DFT results

HISS predicts that near-interface trivalent silicon (two N back bonds, one O back bond), Si$_{4}$O$_{5}$N$_{2}$ on Si(001) (4.1 Å into the amorphous Si4O5N2 from interface 1, total charge 0, reaction: Si-H + H′2 → Si-H′ + HH′) (remark: one path at one site in one model; not checked against measurements) has a forward barrier of 2.05 eV, a reverse barrier of 3.16 eV and a reaction energy (final less initial state) of -1.11 eV.
LC-ωPBE predicts that an As dangling bond (backed by one Al, one Ga and one In) near the interface of Al$_{2}$O$_{3}$ on As-terminated In$_{0.5}$Ga$_{0.5}$As(001) (1.0 Å into the In0.5Ga0.5As from interface 2, the lower As-terminated (001) face of In0.5Ga0.5As against Al2O3, total charge 0, reaction: As• + H2 → As-H + H) (remark: one path at one site in one model; the dangling bond's spin starts on another atom; the released atom ends up bonded, not free; not checked against measurements) has a forward barrier of 1.09 eV, a reverse barrier of 0.56 eV and a reaction energy (final less initial state) of 0.53 eV.
LC-ωPBE gives an N dangling bond (backed by three Ga) near the interface of SiO$_{2}$ on the polar faces of GaN (1.0 Å into the GaN from interface 2, the N face, (000-1), of GaN against SiO2, total charge 0, reaction: N• + H2 → N-H + H) (remark: one path at one site in one model; the reactants have a lower arrangement; not checked against measurements) a forward barrier of 0.50 eV.
HISS predicts that a vacant O site near the amorphous HfO$_{2}$/monolayer WSe$_{2}$ interface (2.0 Å into the amorphous HfO2 from interface 1, total charge +2, reaction: H in the O vacancy + H on a nearby anion → the vacancy + H2) (remark: one path at one site in one model; an end point may not be fully relaxed; the reactants have a lower arrangement; not checked against measurements) has a forward barrier of 1.15 eV and a reaction energy (final less initial state) of 0.83 eV.
DFT (r2SCAN) gives a near-interface Si dangling bond with three C back-bonds at nitrided SiO$_{2}$ on polar-face 4H-SiC (0.7 Å into the 4H-SiC from interface 1, the Si face, (0001), of 4H-SiC against nitrided SiO2, total charge 0, reaction: Si-H + H2O → Si-OH + H2) (remark: one path at one site in one model; not checked against measurements) a forward barrier of 1.38 eV, a reverse barrier of 2.64 eV and a reaction energy (final less initial state) of -1.26 eV.
hybrid DFT (HSE06) predicts that O-vacancy defect near the interface of an amorphous SiO$_{2}$ film on amorphous InGaZnO$_{4}$ (model #2) (5.4 Å into the amorphous SiO2 from interface 1, total charge 0, reaction: Si-Si + a free H atom → Si• + H-Si, or a bridge of H) (remark: one path at one site in one model; the start was held apart, and is no minimum; a doubtful saddle; no saddle lies above both ends; not checked against measurements) has a forward barrier of 0.00 eV.
DFT (r2SCAN) gives a Si dangling bond (backed by two Si and one O) near the interface of SiO2 on Si(001) (1.2 Å into the Si from interface 1, total charge 0, reaction: Si• + HF → Si-F + H) (remark: one path at one site in one model; the released atom ends up bonded, not free; more than one step, with one saddle converged; not checked against measurements) a forward barrier of 0.87 eV and a reverse barrier of 1.94 eV.
DFT (r2SCAN) gives non-defect Hf-O bond near the interface of a-InGaZn$_{4}$O$_{7}$ covered by a-HfO$_{2}$ (0.9 Å into the amorphous HfO2 from interface 1, total charge 0, reaction: Hf-O + H2 → Hf-H + H-O) (remark: one path at one site in one model; the reactants have a lower arrangement; not checked against measurements) a forward barrier of 0.22 eV and a reaction energy (final less initial state) of -0.59 eV.
DFT (r2SCAN) gives a dangling bond of N3≡Si• type near the Si$_{3}$N$_{4}$ interface with both polar faces of GaN (5.1 Å into the amorphous Si3N4 from interface 2, the N face, (000-1), of GaN against Si3N4, total charge 0, reaction: Si-H → bare Si + H on a nearby anion) (remark: one path at one site in one model; not checked against measurements) a forward barrier of 2.04 eV, a reverse barrier of 0.59 eV and a reaction energy (final less initial state) of 1.45 eV.
hybrid DFT (HSE06) gives an N vacancy near the interface of Si3N4 on the polar faces of Al0.25Ga0.75N (5.9 Å into the Al0.25Ga0.75N from interface 2, the N face, (000-1), of Al0.25Ga0.75N against Si3N4, total charge +2, reaction: H in the N vacancy → the vacancy + H on a nearby anion) (remark: one path at one site in one model; not checked against measurements) a forward barrier of 2.26 eV, a reverse barrier of 1.95 eV and a reaction energy (final less initial state) of 0.31 eV.
DFT (r2SCAN) predicts that near-interfacial V_O in an amorphous Al$_{2}$O$_{3}$/InGa$_{3}$Zn$_{2}$O$_{8}$ bilayer, both layers amorphous (2.0 Å into the amorphous Al2O3 from interface 1, total charge +2, reaction: H in the O vacancy + H on a nearby anion → the vacancy + H2) (remark: one path at one site in one model; not checked against measurements) has a forward barrier of 1.62 eV, a reverse barrier of 0.56 eV and a reaction energy (final less initial state) of 1.05 eV.
DFT (r2SCAN) predicts that Ge DB with Ge_2O backbonding near the GeO$_{2}$/Ge(001) interface (0.9 Å into the Ge from interface 1, total charge 0, reaction: Ge• + H2 → Ge-H + H) (remark: one path at one site in one model; the released atom ends up bonded, not free; not checked against measurements) has a forward barrier of 1.30 eV.